| formula | space group | system | functional | remark | result |
|---|---|---|---|---|---|
| LiAg2Ge | Fm-3m | structure optimized with r2SCAN | HSE06 + Boltzmann transport with a constant mean free path | the same calculation in r2SCAN missed its lab check | ordinary weak-field Hall coefficient at 295 K (negative if electron-like) 2.06 ×10⁻¹⁰ m³/C |
| maldonite (Au2Bi) | - | structure optimized with r2SCAN | HSE06 + Boltzmann transport with a constant mean free path | the same calculation in r2SCAN missed its lab check | ordinary weak-field Hall coefficient at 295 K (negative if electron-like) -0.154 ×10⁻¹⁰ m³/C |
| Y2ReC2 | Pnma | geometry optimized at the r²SCAN level, axis convention b < a < c | r2SCAN+SOC + Boltzmann transport with a constant mean free path | the same calculation in r2SCAN missed its lab check; the mean Hall coefficient's sign depends on the scattering that is assumed | ordinary weak-field Hall coefficient at 295 K (negative if electron-like) (field along a) -4.79 ×10⁻¹⁰ m³/C; ordinary weak-field Hall coefficient at 295 K (negative if electron-like) (field along b) 15.7 ×10⁻¹⁰ m³/C; ordinary weak-field Hall coefficient at 295 K (negative if electron-like) (field along c) -8.43 ×10⁻¹⁰ m³/C; ordinary weak-field Hall coefficient at 295 K (negative if electron-like) (averaged over directions) 0.814 ×10⁻¹⁰ m³/C |
| LaPtIn | P-62m | structure optimized with r2SCAN | LAK + Boltzmann transport with a constant mean free path | the same calculation in r2SCAN missed its lab check | ordinary weak-field Hall coefficient at 295 K (negative if electron-like) (field along a) 0.815 ×10⁻¹⁰ m³/C; ordinary weak-field Hall coefficient at 295 K (negative if electron-like) (field along c) 7.10 ×10⁻¹⁰ m³/C; ordinary weak-field Hall coefficient at 295 K (negative if electron-like) (averaged over directions) 2.91 ×10⁻¹⁰ m³/C |
| La4Rh3 | I-43d | structure optimized with r2SCAN | PBEsol + Boltzmann transport with a constant relaxation time | the same calculation in r2SCAN missed its lab check on Hall coefficients for a constant mean free path | ordinary weak-field Hall coefficient at 295 K (negative if electron-like) -1.26 ×10⁻¹⁰ m³/C |
| La2RhSi3 | P6/mmm | structure optimized with r2SCAN | PBEsol + Boltzmann transport with a constant relaxation time | the same calculation in r2SCAN missed its lab check on Hall coefficients for a constant mean free path | ordinary weak-field Hall coefficient at 295 K (negative if electron-like) (field along a) -0.762 ×10⁻¹⁰ m³/C; ordinary weak-field Hall coefficient at 295 K (negative if electron-like) (field along c) 32.2 ×10⁻¹⁰ m³/C; ordinary weak-field Hall coefficient at 295 K (negative if electron-like) (averaged over directions) 10.2 ×10⁻¹⁰ m³/C |
| A15 V3Ir | Pm-3n | r2SCAN structure | r2SCAN + Boltzmann transport with a constant mean free path | this method missed its lab check; the mean Hall coefficient's sign depends on the scattering that is assumed; the bands' parts of the mean Hall coefficient nearly cancel, so unequal scattering could change even its sign | ordinary weak-field Hall coefficient at 295 K (negative if electron-like) -0.657 ×10⁻¹⁰ m³/C |
| BaRh2P2 | I4/mmm | r2SCAN structure | PBEsol + Boltzmann transport with a constant relaxation time | the same calculation in r2SCAN missed its lab check on Hall coefficients for a constant mean free path; a component's sign depends on the scattering that is assumed | ordinary weak-field Hall coefficient at 295 K (negative if electron-like) (field along a) -0.248 ×10⁻¹⁰ m³/C; ordinary weak-field Hall coefficient at 295 K (negative if electron-like) (field along c) 0.454 ×10⁻¹⁰ m³/C; ordinary weak-field Hall coefficient at 295 K (negative if electron-like) (averaged over directions) -0.014 ×10⁻¹⁰ m³/C |
| YPd2Si2 | I4/mmm | structure optimized with r2SCAN | PBEsol + Boltzmann transport with a constant mean free path | the same calculation in r2SCAN missed its lab check | ordinary weak-field Hall coefficient at 295 K (negative if electron-like) (field along a) 1.36 ×10⁻¹⁰ m³/C; ordinary weak-field Hall coefficient at 295 K (negative if electron-like) (field along c) -0.942 ×10⁻¹⁰ m³/C; ordinary weak-field Hall coefficient at 295 K (negative if electron-like) (averaged over directions) 0.594 ×10⁻¹⁰ m³/C |
| LaIr2 | Fd-3m | r2SCAN structure | r2SCAN + Boltzmann transport with a constant relaxation time | this method missed its lab check on Hall coefficients for a constant mean free path | ordinary weak-field Hall coefficient at 295 K (negative if electron-like) -6.58 ×10⁻¹⁰ m³/C |
| LaMg3 | Fm-3m | r2SCAN structure | LAK + Boltzmann transport with a constant mean free path | the same calculation in r2SCAN missed its lab check | ordinary weak-field Hall coefficient at 295 K (negative if electron-like) -2.09 ×10⁻¹⁰ m³/C |
| La2Al2I | P6_3/mmc | structure optimized with r2SCAN | r2SCAN + Boltzmann transport with a constant relaxation time | this method missed its lab check on Hall coefficients for a constant mean free path; without dispersion, so weakly bound layers or chains may lie too far apart; the mean Hall coefficient's sign depends on the scattering that is assumed; so anisotropic that a polycrystal's value can lie far from the mean | ordinary weak-field Hall coefficient at 295 K (negative if electron-like) (field along a) 0.495 ×10⁻¹⁰ m³/C; ordinary weak-field Hall coefficient at 295 K (negative if electron-like) (field along c) -3.22 ×10⁻¹⁰ m³/C; ordinary weak-field Hall coefficient at 295 K (negative if electron-like) (averaged over directions) -0.745 ×10⁻¹⁰ m³/C |